{"formula": "Y6MnSi2S14", "sg": "P3", "xc": "r²SCAN and PBEsol+U", "strongest IR peak position [cm⁻¹]": 503, "intensity of the strongest IR band [km/mol]": 1868, "combined IR intensity of all vibrational modes [km/mol]": 12270, "maximum polar-mode LO frequency ωLO [cm⁻¹]": 576}
{"formula": "Ca3P4", "sg": "Fdd2", "xc": "r²SCAN", "strongest IR peak position [cm⁻¹]": 241, "intensity of the strongest IR band [km/mol]": 597, "combined IR intensity of all vibrational modes [km/mol]": 2926, "maximum polar-mode LO frequency ωLO [cm⁻¹]": 427}
{"formula": "Na2CuP", "sg": "Cmcm", "xc": "r²SCAN", "strongest IR peak position [cm⁻¹]": 311, "intensity of the strongest IR band [km/mol]": 266, "combined IR intensity of all vibrational modes [km/mol]": 932, "maximum polar-mode LO frequency ωLO [cm⁻¹]": 396}
{"formula": "ScGaO3", "sg": "C2/c", "xc": "r²SCAN", "strongest IR peak position [cm⁻¹]": 379, "intensity of the strongest IR band [km/mol]": 727, "combined IR intensity of all vibrational modes [km/mol]": 4266, "maximum polar-mode LO frequency ωLO [cm⁻¹]": 775}
{"formula": "Y(CN2)F", "sg": "P2_1/m", "xc": "r²SCAN", "strongest IR peak position [cm⁻¹]": 2098, "intensity of the strongest IR band [km/mol]": 3955, "combined IR intensity of all vibrational modes [km/mol]": 5696, "maximum polar-mode LO frequency ωLO [cm⁻¹]": 2248}
{"formula": "Ag2CuPO4", "sg": "P1", "xc": "r²SCAN", "strongest IR peak position [cm⁻¹]": 1035, "intensity of the strongest IR band [km/mol]": 1069, "combined IR intensity of all vibrational modes [km/mol]": 4208, "maximum polar-mode LO frequency ωLO [cm⁻¹]": 1096}
{"formula": "CrMoO3", "sg": "R-3", "xc": "r²SCAN+U and HSE06", "strongest IR peak position [cm⁻¹]": 498, "intensity of the strongest IR band [km/mol]": 1772, "combined IR intensity of all vibrational modes [km/mol]": 3954, "maximum polar-mode LO frequency ωLO [cm⁻¹]": 696}
{"formula": "RuP3", "sg": "P-1", "xc": "r²SCAN", "strongest IR peak position [cm⁻¹]": 311, "intensity of the strongest IR band [km/mol]": 411, "combined IR intensity of all vibrational modes [km/mol]": 1812, "maximum polar-mode LO frequency ωLO [cm⁻¹]": 508}
{"formula": "Ba2GeTe2S2", "sg": "P2_1/m", "xc": "r²SCAN+rVV10 and r²SCAN", "strongest IR peak position [cm⁻¹]": 250, "intensity of the strongest IR band [km/mol]": 300, "combined IR intensity of all vibrational modes [km/mol]": 1490, "maximum polar-mode LO frequency ωLO [cm⁻¹]": 390}
{"formula": "AlCrO3", "sg": "R-3", "xc": "r²SCAN+U and HSE06", "strongest IR peak position [cm⁻¹]": 545, "intensity of the strongest IR band [km/mol]": 1759, "combined IR intensity of all vibrational modes [km/mol]": 4211, "maximum polar-mode LO frequency ωLO [cm⁻¹]": 824}
{"formula": "Ba2GaTaO6", "sg": "Fm-3m", "xc": "r²SCAN", "strongest IR peak position [cm⁻¹]": 214, "intensity of the strongest IR band [km/mol]": 6048, "combined IR intensity of all vibrational modes [km/mol]": 10870, "maximum polar-mode LO frequency ωLO [cm⁻¹]": 671}
{"formula": "orthorhombic Nd2TiO5", "xc": "r²SCAN", "strongest IR peak position [cm⁻¹]": 270, "intensity of the strongest IR band [km/mol]": 1736, "combined IR intensity of all vibrational modes [km/mol]": 8410, "maximum polar-mode LO frequency ωLO [cm⁻¹]": 868}
{"formula": "NaSr3RuO6", "sg": "R-3c", "xc": "r²SCAN and HSE06", "strongest IR peak position [cm⁻¹]": 469, "intensity of the strongest IR band [km/mol]": 1567, "combined IR intensity of all vibrational modes [km/mol]": 8957, "maximum polar-mode LO frequency ωLO [cm⁻¹]": 655}
{"formula": "Ag2SnSiS4", "sg": "Pmn2_1", "xc": "r²SCAN", "strongest IR peak position [cm⁻¹]": 504, "intensity of the strongest IR band [km/mol]": 1282, "combined IR intensity of all vibrational modes [km/mol]": 3755, "maximum polar-mode LO frequency ωLO [cm⁻¹]": 547}
{"formula": "Ca2NbVO6", "sg": "P-1", "xc": "r²SCAN+U and HSE06", "strongest IR peak position [cm⁻¹]": 553, "intensity of the strongest IR band [km/mol]": 1957, "combined IR intensity of all vibrational modes [km/mol]": 14092, "maximum polar-mode LO frequency ωLO [cm⁻¹]": 799}
{"formula": "K2CdAu4S4", "sg": "Ibam", "xc": "r²SCAN", "strongest IR peak position [cm⁻¹]": 204, "intensity of the strongest IR band [km/mol]": 145, "combined IR intensity of all vibrational modes [km/mol]": 1127, "maximum polar-mode LO frequency ωLO [cm⁻¹]": 359}
{"formula": "Mg3CdO4", "sg": "Pmn2_1", "xc": "r²SCAN", "strongest IR peak position [cm⁻¹]": 510, "intensity of the strongest IR band [km/mol]": 476, "combined IR intensity of all vibrational modes [km/mol]": 4060, "maximum polar-mode LO frequency ωLO [cm⁻¹]": 679}
{"formula": "BaMgO2", "sg": "P3_121", "xc": "r²SCAN", "strongest IR peak position [cm⁻¹]": 165, "intensity of the strongest IR band [km/mol]": 444, "combined IR intensity of all vibrational modes [km/mol]": 2247, "maximum polar-mode LO frequency ωLO [cm⁻¹]": 669}
{"formula": "BiMoO4F", "sg": "C2/m", "xc": "r²SCAN", "strongest IR peak position [cm⁻¹]": 744, "intensity of the strongest IR band [km/mol]": 2275, "combined IR intensity of all vibrational modes [km/mol]": 7252, "maximum polar-mode LO frequency ωLO [cm⁻¹]": 980}
{"formula": "wesselsite (strontium copper tetrasilicate)", "xc": "r²SCAN and HSE06", "strongest IR peak position [cm⁻¹]": 1000, "intensity of the strongest IR band [km/mol]": 2456, "combined IR intensity of all vibrational modes [km/mol]": 12031, "maximum polar-mode LO frequency ωLO [cm⁻¹]": 1294}
{"formula": "Cu2InAlSe3S", "sg": "P1", "xc": "r²SCAN", "strongest IR peak position [cm⁻¹]": 403, "intensity of the strongest IR band [km/mol]": 440, "combined IR intensity of all vibrational modes [km/mol]": 1744, "maximum polar-mode LO frequency ωLO [cm⁻¹]": 423}
{"formula": "CsCa(NO2)3", "sg": "R3", "xc": "r²SCAN", "strongest IR peak position [cm⁻¹]": 1279, "intensity of the strongest IR band [km/mol]": 1771, "combined IR intensity of all vibrational modes [km/mol]": 3514, "maximum polar-mode LO frequency ωLO [cm⁻¹]": 1384}
{"formula": "CaPdF5", "sg": "Immm", "xc": "r²SCAN and HSE06", "strongest IR peak position [cm⁻¹]": 559, "intensity of the strongest IR band [km/mol]": 712, "combined IR intensity of all vibrational modes [km/mol]": 2328, "maximum polar-mode LO frequency ωLO [cm⁻¹]": 678}
{"formula": "K4ZnBi2", "sg": "C222_1", "xc": "r²SCAN+rVV10 and r²SCAN", "strongest IR peak position [cm⁻¹]": 254, "intensity of the strongest IR band [km/mol]": 155, "combined IR intensity of all vibrational modes [km/mol]": 602, "maximum polar-mode LO frequency ωLO [cm⁻¹]": 261}
{"formula": "PbC4NH5S2", "sg": "P-1", "xc": "r²SCAN", "strongest IR peak position [cm⁻¹]": 1002, "intensity of the strongest IR band [km/mol]": 400, "combined IR intensity of all vibrational modes [km/mol]": 2296, "maximum polar-mode LO frequency ωLO [cm⁻¹]": 3474}
{"formula": "CrZrF6", "sg": "I4/mmm", "xc": "r²SCAN+U and HSE06", "strongest IR peak position [cm⁻¹]": 515, "intensity of the strongest IR band [km/mol]": 1779, "combined IR intensity of all vibrational modes [km/mol]": 3126, "maximum polar-mode LO frequency ωLO [cm⁻¹]": 660}
{"formula": "Sm2O2Te", "sg": "I4/mmm", "xc": "r²SCAN", "strongest IR peak position [cm⁻¹]": 358, "intensity of the strongest IR band [km/mol]": 2666, "combined IR intensity of all vibrational modes [km/mol]": 4131, "maximum polar-mode LO frequency ωLO [cm⁻¹]": 546}
{"formula": "Ca2VO4", "sg": "I-42d", "xc": "r²SCAN+U and HSE06", "strongest IR peak position [cm⁻¹]": 674, "intensity of the strongest IR band [km/mol]": 1985, "combined IR intensity of all vibrational modes [km/mol]": 5052, "maximum polar-mode LO frequency ωLO [cm⁻¹]": 804}
{"formula": "Sr2ScMoO6", "sg": "P2_1/c", "xc": "r²SCAN+U and HSE06", "strongest IR peak position [cm⁻¹]": 568, "intensity of the strongest IR band [km/mol]": 1486, "combined IR intensity of all vibrational modes [km/mol]": 14041, "maximum polar-mode LO frequency ωLO [cm⁻¹]": 770}
{"formula": "Y3BiO3", "sg": "C2/m", "xc": "r²SCAN", "strongest IR peak position [cm⁻¹]": 355, "intensity of the strongest IR band [km/mol]": 2281, "combined IR intensity of all vibrational modes [km/mol]": 8205, "maximum polar-mode LO frequency ωLO [cm⁻¹]": 576}
{"formula": "WMo3Se2S6", "sg": "P-6m2", "xc": "r²SCAN+rVV10 and r²SCAN", "strongest IR peak position [cm⁻¹]": 294, "intensity of the strongest IR band [km/mol]": 99.1, "combined IR intensity of all vibrational modes [km/mol]": 201, "maximum polar-mode LO frequency ωLO [cm⁻¹]": 467}
{"formula": "Rb3TiF7", "sg": "P4/mbm", "xc": "r²SCAN", "strongest IR peak position [cm⁻¹]": 561, "intensity of the strongest IR band [km/mol]": 1438, "combined IR intensity of all vibrational modes [km/mol]": 3029, "maximum polar-mode LO frequency ωLO [cm⁻¹]": 658}